We ran r2SCAN+rVV10 on cubic TiCoPtAl (F-43m, no. 216) and found that its elastic modulus C12 is 157.1 GPa, its elastic modulus C44 is 131.4 GPa, its maximum site-projected spin moment is 1.683 μ_B, its Voigt-Reuss-Hill Poisson ratio ν_VRH is 0.294, its aggregate compressional wave velocity V_P is 5.678 km s⁻¹ and its aggregate shear-wave velocity V_S is 3.068 km s⁻¹.
When TiCoNi2 (P4/mmm) (on the lattice of TiNi2Pd) is calculated with GGA-PBEsol, the elastic modulus C12 is 75.13 GPa, the elastic modulus C13 is 104.2 GPa, the elastic modulus C33 is 219.0 GPa, the elastic modulus C44 is 113.1 GPa, the maximum site-projected spin moment is 0.747 μ_B and the Voigt-Reuss-Hill Poisson ratio ν_VRH is 0.243.
We ran GGA-PBEsol on MnIrCoPb (F-43m) (on the lattice of MnIrCoGe) and found that its elastic modulus C12 is 372.2 GPa, its elastic modulus C44 is 150.2 GPa, its maximum site-projected spin moment is 3.293 μ_B, its Voigt-Reuss-Hill Poisson ratio ν_VRH is 0.403, its aggregate compressional wave velocity V_P is 5.470 km s⁻¹ and its aggregate shear-wave velocity V_S is 2.201 km s⁻¹.
We ran GGA-PBEsol on rhombohedral BaCoCu2 (R-3m, no. 166) and found that its elastic modulus C12 is 53.44 GPa, its elastic modulus C13 is 17.17 GPa, its elastic modulus C33 is 108.6 GPa, its elastic modulus C44 is 7.97 GPa, its maximum site-projected spin moment is 1.072 μ_B and its Voigt-Reuss-Hill Poisson ratio ν_VRH is 0.327.